Calculated properties

Calculations on SrCaZnP₂ [Cmc2₁, no. 36] with r²SCAN yield a r2SCAN band gap without spin-orbit coupling of 1.17 eV.
With r²SCAN, we obtain for Cs₂KIrO₆ [Fm3̄m, no. 225] a r2SCAN band gap without spin-orbit coupling of 0.74 eV.
With r²SCAN, we obtain for Li3NbO4 [Pmn21] a r2SCAN band gap without spin-orbit coupling of 5.79 eV.
With r²SCAN, we obtain for K₃SbS₄ [I4̄3m, no. 217] a r2SCAN band gap without spin-orbit coupling of 2.66 eV.
With r²SCAN, we obtain for ZnAl₂TeSe₃ [P1, no. 1] a r2SCAN band gap without spin-orbit coupling of 2.43 eV.
With r²SCAN, we obtain for Ba₂OS [Pnma, no. 62] a r2SCAN band gap without spin-orbit coupling of 2.53 eV.
With r²SCAN, we obtain for perovskite SrTaO₂N [I4/mcm, no. 140] a r2SCAN band gap without spin-orbit coupling of 1.20 eV. Experimentally, SrTaO2N (I4/mcm) has an optical gap of 2.1 eV (powder, diffuse reflectance onset).
Calculations on Sr₂CeThAs₄ [P2/m, no. 10] with r²SCAN yield a r2SCAN band gap without spin-orbit coupling of 0.65 eV.
Calculations on Li₇N₂I [R3m, no. 160] with r²SCAN yield a r2SCAN band gap without spin-orbit coupling of 2.38 eV.
Calculations on TlAgThSe₃ [Cmcm, no. 63] with r²SCAN yield a r2SCAN band gap without spin-orbit coupling of 2.05 eV.
With r²SCAN, we obtain for KTlB2Br8 [R-3] a r2SCAN band gap without spin-orbit coupling of 4.94 eV.
Calculations on CsLiHgS2 [Cmme] with r²SCAN yield a r2SCAN band gap without spin-orbit coupling of 2.93 eV.
With r²SCAN, we obtain for LiUO₂(PO₄) [P1̄, no. 2] a r2SCAN band gap without spin-orbit coupling of 2.38 eV.
With r²SCAN, we obtain for Ac₂MgTiS₆ [C2/m, no. 12] a r2SCAN band gap without spin-orbit coupling of 1.12 eV.
With r²SCAN, we obtain for Pb2SiS4 [P21/c] a r2SCAN band gap without spin-orbit coupling of 2.53 eV.
With r²SCAN, we obtain for Ba₂Bi₂Si₄O₁₃ [C2/c, no. 15] a r2SCAN band gap without spin-orbit coupling of 4.47 eV.
Calculations on Ca₅Ge₂N₆ [C2/c, no. 15] with r²SCAN yield a r2SCAN band gap without spin-orbit coupling of 2.53 eV.
With r²SCAN, we obtain for Rb₆Cl₅F [C2/m, no. 12] a r2SCAN band gap without spin-orbit coupling of 5.59 eV.
With r²SCAN, we obtain for BS₂ [P2₁/c, no. 14] a r2SCAN band gap without spin-orbit coupling of 2.64 eV.
Calculations on CsBr₄Cl [I4₁/amd, no. 141] with r²SCAN yield a r2SCAN band gap without spin-orbit coupling of 1.83 eV.
With r²SCAN, we obtain for Ba3Sc2Ge4O14 [C2] a r2SCAN band gap without spin-orbit coupling of 3.67 eV.
Calculations on NaGaSn2Br6 [R3] with r²SCAN yield a r2SCAN band gap without spin-orbit coupling of 2.66 eV.
With r²SCAN, we obtain for Bi(BF4)3 [P63/m] a r2SCAN band gap without spin-orbit coupling of 6.76 eV.
Calculations on Fr₂RuO₂F₄ [C2/m, no. 12] with r²SCAN yield a r2SCAN band gap without spin-orbit coupling of 1.40 eV.
With r²SCAN, we obtain for NaLaIn₂Br₆ [R3, no. 146] a r2SCAN band gap without spin-orbit coupling of 3.42 eV.
With r²SCAN, we obtain for Zr₂ON₂ [C2, no. 5] a r2SCAN band gap without spin-orbit coupling of 2.39 eV.
With r²SCAN, we obtain for Bi2SnS4 [R-3m] a r2SCAN band gap without spin-orbit coupling of 0.80 eV. In the lab, Bi2SnS4 (hexagonal) shows a band gap of 0.54 eV.
With r²SCAN, we obtain for SrLaAuTeSe2 [Cmcm] a r2SCAN band gap without spin-orbit coupling of 1.42 eV.
Calculations on C₃H₈NO₆PZn [P2₁/c, no. 14] with r²SCAN yield a r2SCAN band gap without spin-orbit coupling of 5.51 eV.
With r²SCAN, we obtain for LiBBr4 [P-42c] a r2SCAN band gap without spin-orbit coupling of 5.00 eV.
With r²SCAN, we obtain for Y₂HgS₄ [Fd3̄m, no. 227] a r2SCAN band gap without spin-orbit coupling of 0.71 eV.
With r²SCAN, we obtain for Ba₄CaF₁₀ [I4/m, no. 87] a r2SCAN band gap without spin-orbit coupling of 7.34 eV.